DFT results

HfPt2Cu [I4/mmm] | DFT-PBEsol | Debye temperature from elastic constants: 302.6 K
CdPb4Te5 [I4/mmm] | PET-OMat-S (machine-learned potential) | enthalpy of formation: -0.4 eV atom⁻¹
Cu3Ge [Pm-3m] | DFT-HSE06 (remark: doubtful: it includes the strain energy of another functional's geometry) | enthalpy of formation: 0.0 eV atom⁻¹
Sr2Au2AsPO8 [Amm2] | AM05 (remark: doubtful: it includes the strain energy of another functional's geometry) | enthalpy of formation: -1.7 eV atom⁻¹
Al2BP2As [I-4m2] | DFT-PBEsol | lowest Γ-point phonon frequency excluding acoustic modes (imaginary reported as negative): 91.73 cm^-1
Ge4SSeTe2 [R3m], -1.5% biaxial strain in the (0001) plane, other dimensions held | PET-OMat-S (machine-learned potential) | lowest Γ-point phonon frequency excluding acoustic modes (imaginary reported as negative): 43.03 cm^-1
Ge2Si3C2 [R3m], at 4 GPa | DFT-PBEsol | atomic volume: 14 Å³ per atom
Cd5Sn3Se8 [R-3m] | DFT-HSE06 | atomic volume: 25 Å³ per atom
Cd2SSe [P-4m2], +3% biaxial strain in the (110) plane | GW (G₀W₀@HSE06) | calculated minimum direct band gap: 1.820 eV
Sn2TiS2Se4 [P-3m1] | CAM-B3LYP | calculated VBM–CBM gap: 3.2 eV
MgZnS2 [I-42d], +3% uniaxial strain along [110] | PET-OMat-S (machine-learned potential) | atomic volume: 22 Å³ per atom
MnTe [Cmc2_1], +1.6% uniaxial strain along [100] | DFT (LDA) | max. atomic spin moment m_s: 4.479 μB [experiment: unstrained MnTe (NiAs type, P63/mmc): ordered moment 5 μB (for Mn)]